First-principles data

1. Ba₃Al₂Sn₂ (Immm, orthorhombic), (100) surface plane, slab thickness = 11.4 Å: r2SCAN+SOC (remark: doubtful: it includes the strain energy of another functional's geometry) surface energy σ 0.77 J m-2
2. ScCuGe (P31m), Al substituting for Ge (next to 3 Cu and 6 Sc), 1 in 9: PET-OMat-S (machine-learned potential) energy of substitution 1.19 eV